First-principles data

r²SCAN on r²SCAN+rVV10 geometries predicts that a surface Hf atom (bonded to 4 F and 4 O; 2.2 Å below the adsorbate-free surface's top heavy atom; one of 2 alike) beside reacted HfI4 (split into HfI3 (on F) and I (on Hf)) on monoclinic HfO2(-111) fluorinated to 18.3 F atoms/nm² (0.76 nm⁻² coverage) (remark: the surface is metastable, as it has a lower form; other products may be lower; less sure, as electrons probably drifted into a level that the hole pulls down) has a final-state Bader charge of Hf, including the core-hole charge of 2.81 e.